formula & symmetry & method & L* & CIELAB a* & CIELAB b* & chroma in the CIE L*a*b* colour space \\
\hline
monoclinic LaCeRu₂Sn₂ & Cm, no. 8 & r2SCAN meta-GGA & 75 & 1 & 2 & 2 \\
La2RhIr4B4 & Fmmm & r2SCAN meta-GGA & 75 & -1 & 4 & 4 \\
orthorhombic SrNiSn₂ & Pnma, no. 62 & r2SCAN meta-GGA & 75 & -4 & -1 & 4 \\
orthorhombic Ti₂TaMo & Immm, no. 71 & r2SCAN meta-GGA & 78 & 2 & 3 & 4 \\